First-principles data

Formula & Case & Method & Remark & Result \\
\hline
low-density amorphous structure of InGaZnO4 at 4.75 grams per cubic centimetre & In atom (bonded to 4 O; 3.86 Å from the defect) at an O vacancy (charge 0; the missing O was bonded to 3 In; nearest metals In at 1.8 Å, In at 1.9 Å, In at 2.3 Å, Ga at 3.2 Å and Zn at 3.6 Å) & HSE06 on r2SCAN geometries & such values missed their lab check, which had only other elements; a learned potential made the glass & ¹¹⁵In C_Q -122 MHz \\
amorphous indium gallium zinc oxide with an atomic ratio of In:Ga:Zn = 4:2:3 & In atom (bonded to 6 O; 3.71 Å from the defect) at an O vacancy holding two H (charge +2; as one H on metal and a hydroxyl; the missing O was bonded to 4 In; nearest metals In at 2.1 Å, In at 2.3 Å, In at 2.6 Å, In at 2.6 Å and In at 3.3 Å) & HSE06 on r2SCAN geometries & such values missed their lab check, which had only other elements; a learned potential made the glass & ¹¹⁵In C_Q -275 MHz \\
amorphous indium gallium zinc oxide with an atomic ratio of In:Ga:Zn = 3:1:2 & In atom (bonded to 5 O; to 6 O without the defect; 2.48 Å from the defect) at an O vacancy holding two H (charge +2; as one H on metal and a hydroxyl; the missing O was bonded to 2 In and 1 Ga; nearest metals In at 2.1 Å, In at 2.4 Å, Ga at 2.4 Å, Ga at 3.2 Å and Zn at 3.5 Å) & r2SCAN & such values missed their lab check, which had only other elements; a learned potential made the glass; the sign means little, as η is near 1 & ¹¹⁵In C_Q -257 MHz; quadrupole asymmetry parameter η 0.91 \\
amorphous indium gallium zinc oxide with an atomic ratio of In:Ga:Zn = 5:1:3 & In atom (bonded to 6 O; 3.82 Å from the defect) at an O vacancy holding one H (charge +1; as H on metal; the missing O was bonded to 3 In and 1 Zn; nearest metals In at 1.9 Å, In at 2.5 Å, In at 2.5 Å, Zn at 2.6 Å and In at 3.3 Å) & r2SCAN & such values missed their lab check, which had only other elements; a learned potential made the glass; includes a lasting rearrangement of the glass & ¹¹⁵In C_Q 105 MHz; quadrupole asymmetry parameter η 0.51 \\